Q: What does RPBE give for Y on Co's site in fluorite-type CoSi2 [Fm-3m] (remark: not checked against measurements)?
A: The relaxation volume is 23.5 Å3, the lowest (most negative or least positive) strain derivative of the formation energy among defect orientations, (001) biaxial tension is -215 meV/%, the largest (most positive or least negative) strain derivative of the formation energy among defect orientations, (001) biaxial tension is -135 meV/%, the dE_f/dε for uniaxial stress ∥ [100] (ε > 0 in tension, min. over orientations) is -90 meV/% and the rate of change of the formation energy with uniaxial-stress tensile strain along [100], highest value over orientations is -42 meV/%.

Q: What does RPBE give for a pair made of a Zr vacancy and Zr-site Pd in rock-salt zirconium nitride (in the energetically most favorable arrangement on its migration route) (remark: a rival form or path lies close; not checked against measurements)?
A: The relaxation volume is 1.1 Å3.

Task: estimate the HSE06 result for a pair made of the F interstitial and Hf-site Nb in monoclinic hafnium oxide [P21/c] (global-minimum configuration found for each charge state) (remark: not checked against measurements).
Answer: relaxation volume in charge state 0 -0.9 Å3, biaxial strain coefficient of the formation energy, (001) plane, tensile strain positive, charge state q = 0 77 meV/% and ∂E_form/∂ε for [100] uniaxial loading with free lateral relaxation, tensile strain positive, charge 0 42 meV/%

Task: estimate the r²SCAN result for a pair made of Al-site Si and Al-site Li in AlN (aluminum nitride) (global-minimum configuration found for each charge state) (remark: the spin is unsure; not checked against measurements).
Answer: relaxation volume in charge state +1 with the Fermi level at the valence band maximum 0.6 Å3, Ω_rel for q = +1 with EF at the conduction-band minimum 7.3 Å3, dΔE_f/dε for (001) in-plane biaxial strain (positive in tension), q = +1, εF = 0 at the VBM 51 meV/%, minimum ∂E_form/∂ε over orientations, uniaxial tension along [100] with lateral relaxation, charge state +1, Fermi level at Ev 5 meV/% and maximum strain derivative of the defect formation energy over orientations, uniaxial tension along [100], charge state +1, Fermi level at the VBM 45 meV/%

Q: What does r²SCAN give for a pair made of the H interstitial and Ga-site Zn in GaN (gallium nitride) (global-minimum configuration found for each charge state) (remark: not checked against measurements)?
A: The relaxation volume in charge state 0 is 6.8 Å3, the biaxial strain coefficient of the formation energy, (001) plane, tensile strain positive, charge state q = 0 is -87 meV/% and the ∂E_form/∂ε for [100] uniaxial loading with free lateral relaxation, tensile strain positive, charge 0 is -29 meV/%.

Task: estimate the r²SCAN result for interstitial N next to a vacancy of Al in Ni2Al3 [P-3m1] (vacancy on the 2d Al site) (remark: only metastable, as the same atoms are lower as a pair).
Answer: relaxation volume in a 180-site supercell 2.5 Å3, shortest defect–Ni distance 1.83 Å, separation between the N defect and the vacancy center 1.82 Å and Bader net charge of the nitrogen atom forming the defect -2.04 e

Task: estimate the HSE06 result for the S interstitial in 3C-silicon carbide [F-43m] (in the energetically most favorable arrangement on its migration route) (remark: depends on the cell's size; not checked against measurements).
Answer: relaxation volume in charge state 0 17.9 Å3

Task: estimate the r2SCAN (VASP) result for Ir replacing Ag at the coherent twin interface with (111) twin plane in Ag (silver) [Fm-3m].
Answer: defect relaxation volume away from the fault, in the bulk-like region -10.7 Å3

Task: estimate the r²SCAN result for Te on Si's site next to Te on Si's site in diamond cubic Si [Fd-3m] (in its lowest form at each charge).
Answer: relaxation volume in charge state +2 with the Fermi level at the valence band maximum 27.0 Å3, Ω_rel for q = +2 with EF at the conduction-band minimum 21.3 Å3, dΔE_f/dε for (001) in-plane biaxial strain (positive in tension), q = +2, εF = 0 at the VBM -207 meV/%, minimum ∂E_form/∂ε over orientations, uniaxial tension along [110] with lateral relaxation, charge state +2, Fermi level at Ev -121 meV/% and maximum strain derivative of the defect formation energy over orientations, uniaxial tension along [110], charge state +2, Fermi level at the VBM -73 meV/%

Task: estimate the HSE06 result for a pair made of Si-site Hf and Si-site Hf in β-silicon nitride (global-minimum configuration found for each charge state) (remark: not checked against measurements).
Answer: relaxation volume in charge state -1 with the Fermi level at the valence band maximum 25.2 Å3 and Ω_rel for q = -1 with EF at the conduction-band minimum 23.0 Å3

Task: estimate the DD-r2SCAN result for a pair made of the H interstitial and Zr-site Ta in monoclinic zirconia (global-minimum configuration found for each charge state) (remark: not checked against measurements).
Answer: relaxation volume in charge state -1 with the Fermi level at the valence band maximum 0.8 Å3 and Ω_rel for q = -1 with EF at the conduction-band minimum 0.5 Å3

Q: What does r²SCAN give for Ga-site Pd in CuAu-type GaInAs2 (ordered alloy, lowest-energy configuration for each charge state) (remark: the spin is unsure; not checked against measurements)?
A: The relaxation volume in charge state -1 with the Fermi level at the valence band maximum is -2.3 Å3, the Ω_rel for q = -1 with EF at the conduction-band minimum is -17.7 Å3, the dΔE_f/dε for (001) in-plane biaxial strain (positive in tension), q = -1, εF = 0 at the VBM is -80 meV/% and the dE_f/dε under uniaxial stress ∥ [100] (tetragonal setting, tensile ε > 0, charge state -1, EF = E_VBM) is -39 meV/%.

Q: What does DD-r2SCAN give for Te on As's site next to a vacancy of As in zinc-blende AlAs [F-43m] (in its lowest form at each charge) (remark: not checked against measurements)?
A: The relaxation volume in charge state 0 is -12.0 Å3, the biaxial strain coefficient of the defect formation energy ((001) plane, tensile positive), lowest value over all orientations, charge state 0 is -23 meV/%, the largest (most positive or least negative) strain derivative of the formation energy among defect orientations, (001) biaxial tension, q = 0 is 230 meV/%, the dE_f/dε for uniaxial stress ∥ [110] (ε > 0 in tension, q = 0, min. over orientations) is -29 meV/% and the strain derivative of the defect formation energy for uniaxial stress along [110] (tensile strain positive), charge state 0, maximum over defect orientations is 127 meV/%.

Task: estimate the r²SCAN result for a pair made of Al-site Zr and Al-site Ca in alpha-alumina (global-minimum configuration found for each charge state) (remark: not checked against measurements).
Answer: relaxation volume in charge state -1 with the Fermi level at the valence band maximum 25.2 Å3 and Ω_rel for q = -1 with EF at the conduction-band minimum 17.2 Å3

Q: What does r²SCAN give for the C_Rh-derived rearranged defect in RhSi (rhodium silicide) [Pnma] (remark: a host atom left its site as it relaxed)?
A: The relaxation volume in a 192-site supercell is -1.2 Å3, the shortest defect–Si distance is 1.87 Å, the displacement of the C defect atom from its original site is 1.00 Å and the Bader net charge of the carbon atom forming the defect is -2.66 e.

Task: estimate the HSEsol result for a pair made of Cu-site Zn and Cu-site Zn in cuprite cuprous oxide (global-minimum configuration found for each charge state) (remark: the pair may not be bound; not checked against measurements).
Answer: relaxation volume in charge state +2 with the Fermi level at the valence band maximum 3.9 Å3, Ω_rel for q = +2 with EF at the conduction-band minimum 11.3 Å3, (dE_f/dε_∥)_min over orientations, (001) biaxial strain, tension positive, q = +2, EF = E_VBM -19 meV/%, upper bound over defect orientations of the formation energy change per unit tensile biaxial strain in the (001) plane, charge +2, Fermi level at VBM -3 meV/%, minimum ∂E_form/∂ε over orientations, uniaxial tension along [110] with lateral relaxation, charge state +2, Fermi level at Ev -13 meV/% and maximum strain derivative of the defect formation energy over orientations, uniaxial tension along [110], charge state +2, Fermi level at the VBM 1 meV/%

Task: estimate the r²SCAN result for Al on Hf's site next to La on Hf's site in HfZrO4 [Pc] (an ordered alloy, in its lowest form at each charge) (remark: not checked against measurements).
Answer: relaxation volume in charge state -2 with the Fermi level at the valence band maximum 10.2 Å3, Ω_rel for q = -2 with EF at the conduction-band minimum 6.0 Å3, dΔE_f/dε for (001) in-plane biaxial strain (positive in tension), q = -2, εF = 0 at the VBM -154 meV/% and strain sensitivity of the charged-state formation energy at the VBM, q = -2, uniaxial tensile stress along [100], signed per unit tensile strain -4 meV/%

Q: What does PBEsol give for a Pd-vacancy complex in Ni (nickel) (in the energetically most favorable arrangement on its migration route) (remark: a rival form or path lies close; the same calculation in RPBE missed its lab check)?
A: The relaxation volume is 0.9 Å3.

Task: estimate the r²SCAN result for the P interstitial in MoSi2 (molybdenum disilicide) [I4/mmm] (lowest-energy site, P coordinated by 4 Si and 4 Mo) (remark: rough, from a coarse k-mesh).
Answer: relaxation volume 17.2 Å3

Task: estimate the r²SCAN result for the Be interstitial in alpha-quartz germanium dioxide [P3121] (in the energetically most favorable arrangement on its migration route) (remark: not checked against measurements).
Answer: relaxation volume in charge state +2 with the Fermi level at the valence band maximum -2.2 Å3 and Ω_rel for q = +2 with EF at the conduction-band minimum 11.1 Å3

Q: What does r²SCAN give for C on Si's site next to C on Si's site in α-quartz SiO2 [P3221] (in its lowest form at each charge) (remark: not checked against measurements)?
A: The relaxation volume in charge state +1 with the Fermi level at the valence band maximum is -20.6 Å3 and the Ω_rel for q = +1 with EF at the conduction-band minimum is -5.6 Å3.

Task: estimate the r²SCAN result for the C interstitial in IrO2 (iridium oxide) [P42/mnm] (most stable, C replaces an O atom and kicks it out, 1 O around C, host O displaced off lattice sites) (remark: rough, from a coarse k-mesh).
Answer: relaxation volume 7.5 Å3

Task: estimate the HSE06 result for the S interstitial in c-boron arsenide (in the energetically most favorable arrangement on its migration route) (remark: not checked against measurements).
Answer: relaxation volume in charge state 0 22.1 Å3

Q: What does r²SCAN give for the bound S–vacancy pair, with the vacancy on the Ti site, in AlTiN2 [I41/amd] (2 N adjacent to S, one Al atom relocated from its regular position to one of the Ti sites) (remark: rough, from a coarse k-mesh)?
A: The relaxation volume is 10.3 Å3.

Task: estimate the r²SCAN result for the As–vacancy pair (E center) in Ge (germanium) (global-minimum configuration found for each charge state).
Answer: relaxation volume in charge state -2 with the Fermi level at the valence band maximum -16.3 Å3, Ω_rel for q = -2 with EF at the conduction-band minimum -31.2 Å3, (dE_f/dε_∥)_min over orientations, (001) biaxial strain, tension positive, q = -2, EF = E_VBM 75 meV/%, upper bound over defect orientations of the formation energy change per unit tensile biaxial strain in the (001) plane, charge -2, Fermi level at VBM 135 meV/%, minimum ∂E_form/∂ε over orientations, uniaxial tension along [110] with lateral relaxation, charge state -2, Fermi level at Ev 15 meV/% and maximum strain derivative of the defect formation energy over orientations, uniaxial tension along [110], charge state -2, Fermi level at the VBM 117 meV/%

Q: What does r²SCAN give for a pair made of a Sn vacancy and Sn-site Ta in rutile tin dioxide [P42/mnm] (global-minimum configuration found for each charge state) (remark: not checked against measurements)?
A: The relaxation volume in charge state -2 with the Fermi level at the valence band maximum is 5.7 Å3 and the Ω_rel for q = -2 with EF at the conduction-band minimum is -11.5 Å3.

Task: estimate the r²SCAN result for Cd on Ga's site next to Zn on Ga's site in zinc-blende GaP [F-43m] (in its lowest form at each charge) (remark: not checked against measurements).
Answer: relaxation volume in charge state -1 with the Fermi level at the valence band maximum 7.7 Å3, Ω_rel for q = -1 with EF at the conduction-band minimum 10.7 Å3, (dE_f/dε_∥)_min over orientations, (001) biaxial strain, tension positive, q = -1, EF = E_VBM -64 meV/%, upper bound over defect orientations of the formation energy change per unit tensile biaxial strain in the (001) plane, charge -1, Fermi level at VBM -17 meV/%, minimum ∂E_form/∂ε over orientations, uniaxial tension along [110] with lateral relaxation, charge state -1, Fermi level at Ev -44 meV/% and maximum strain derivative of the defect formation energy over orientations, uniaxial tension along [110], charge state -1, Fermi level at the VBM 27 meV/%

Q: What does RPBE give for the P interstitial in Co (cobalt) [P63/mmc] (ferromagnetic phase, P at its ground-state site, 8 Co in its first shell) (remark: rough, from a coarse k-mesh)?
A: The relaxation volume is 17.8 Å3.

Task: estimate the PBEsol result for a Zn-vacancy complex in Au (gold) (in the energetically most favorable arrangement on its migration route) (remark: a rival form or path lies close; this method missed its lab check).
Answer: relaxation volume -9.8 Å3

Q: What does DD-r2SCAN give for a pair made of Ga-site Fe and O-site Cl in monoclinic gallium oxide (global-minimum configuration found for each charge state) (remark: not checked against measurements)?
A: The relaxation volume in charge state +1 with the Fermi level at the valence band maximum is 11.3 Å3 and the Ω_rel for q = +1 with EF at the conduction-band minimum is 18.5 Å3.

Q: What does r²SCAN give for the F interstitial in ZrSi2 (zirconium disilicide) [Cmcm] (lowest-energy site, F coordinated by 1 Si and 1 Zr) (remark: rough, from a coarse k-mesh)?
A: The relaxation volume is 13.9 Å3.

Task: estimate the r²SCAN result for the bound Ar–vacancy pair, with the vacancy on the N site, in Ta2N (ditantalum nitride) [P-31m] (lowest of the inequivalent N sites, Ar coordinated by 4 Ta and 2 N, host Ta relaxed off the lattice sites) (remark: rough, from a coarse k-mesh).
Answer: relaxation volume 17.4 Å3